rev-vdW-DF2 gives SnNH3ICl (space group P1) a density of 3.53 g/cm³ and an energy above competing phases of 6 meV/atom.

r²SCAN predicts that Li4ZnGa2 (space group R-3m) has a density of 3.75 g/cm³, an energy above competing phases of 5 meV/atom, a cohesive energy of 2.24 eV/atom and a states at Fermi level of 0.21 per eV per atom.

r2SCAN+rVV10 predicts that NaC4 (space group Pmma) has a density of 2.27 g/cm³, an energy above competing phases of 73 meV/atom, a cohesive energy of 6.32 eV/atom and a states at Fermi level of 0.25 per eV per atom.

r²SCAN gives Ir7Sc4As6 (space group Im-3m) a density of 12.00 g/cm³, a cohesive energy of 5.74 eV/atom and a states at Fermi level of 0.33 per eV per atom.

r2SCAN+D4 predicts that YCBr (space group C2/m) has a density of 4.44 g/cm³, an energy above competing phases of 64 meV/atom and a states at Fermi level of 0.21 per eV per atom.

r²SCAN predicts that TaNb2Ga (space group P42/mmc) has a density of 10.54 g/cm³, an energy above competing phases of 80 meV/atom, a cohesive energy of 6.12 eV/atom and a states at Fermi level of 1.35 per eV per atom.

r²SCAN gives BiLaO4 (space group Cmc2_1) a density of 7.59 g/cm³, an energy above competing phases of 47 meV/atom and a cohesive energy of 5.06 eV/atom.

r²SCAN predicts that α-SnS (space group Pnma) has a density of 4.90 g/cm³, an energy above competing phases of -79 meV/atom and a cohesive energy of 3.60 eV/atom. In experiments on SnS (Pnma), the density is 5.2 g/cm³ (herzenbergite, from X-ray cell) and the cohesive energy is 682 kJ/mol (heats of formation).

r²SCAN predicts that Cs6CdGeSb4 (space group P21/m) has a density of 4.07 g/cm³, an energy above competing phases of 38 meV/atom and a cohesive energy of 2.11 eV/atom.

r²SCAN predicts that OsIr (space group Pmma) has a density of 22.52 g/cm³, a cohesive energy of 7.60 eV/atom and a states at Fermi level of 0.77 per eV per atom.

r2SCAN+rVV10 predicts that Y3SiSe2 (space group Immm) has a density of 5.16 g/cm³, an energy above competing phases of -7 meV/atom, a cohesive energy of 5.65 eV/atom and a states at Fermi level of 0.28 per eV per atom.

GGA-PBEsol gives Al2Ta4C5 (space group P-3m1) a density of 11.12 g/cm³, an energy above competing phases of 67 meV/atom and a states at Fermi level of 0.22 per eV per atom.

r²SCAN gives Mo2VTiCu2O12 (space group P1) a density of 5.07 g/cm³, an energy above competing phases of 53 meV/atom, a cohesive energy of 5.52 eV/atom and a states at Fermi level of 0.14 per eV per atom.

r²SCAN predicts that Bi3LuO6 (space group R3) has a density of 9.52 g/cm³, an energy above competing phases of 70 meV/atom and a cohesive energy of 4.68 eV/atom.

rev-vdW-DF2 gives In2Sb2B3N3Te6 (space group P3) a density of 5.59 g/cm³.

r2SCAN+rVV10 gives AuSbTe (space group P-1) a density of 9.07 g/cm³, an energy above competing phases of 11 meV/atom, a cohesive energy of 3.15 eV/atom and a states at Fermi level of 0.23 per eV per atom.

r²SCAN predicts that HfInCuS3 (space group Cmcm) has a density of 5.99 g/cm³, an energy above competing phases of 38 meV/atom and a cohesive energy of 4.69 eV/atom.

r²SCAN predicts that Mo2ZrN4 (space group Pnnm) has a density of 7.07 g/cm³, a cohesive energy of 6.23 eV/atom and a states at Fermi level of 0.024 per eV per atom.

r²SCAN gives InMg2AgS4 (space group Cmmm) a density of 4.39 g/cm³, an energy above competing phases of 46 meV/atom and a cohesive energy of 3.64 eV/atom.

GGA-PBEsol predicts that Pd2BaGe2 (space group I4/mmm) has a density of 7.77 g/cm³, an energy above competing phases of 18 meV/atom and a states at Fermi level of 0.65 per eV per atom.

r2SCAN+U predicts that Mo2V2O11 (space group R-3m) has a density of 3.68 g/cm³ and an energy above competing phases of 90 meV/atom.

r2SCAN+U predicts that Fe2O6S (space group I4/mcm) has a density of 3.25 g/cm³ and an energy above competing phases of 126 meV/atom.

r²SCAN gives FeNi (space group I41/amd) a density of 8.46 g/cm³, an energy above competing phases of 47 meV/atom, a cohesive energy of 4.71 eV/atom and a states at Fermi level of 0.82 per eV per atom. Experimentally, FeNi (tetrataenite, P4/mmm) has a density of 8.275 g/cm³ (calculated from cell).

r2SCAN+U gives Ta2FeSrBa4O12 (space group C2/m) a density of 6.98 g/cm³ and an energy above competing phases of 40 meV/atom.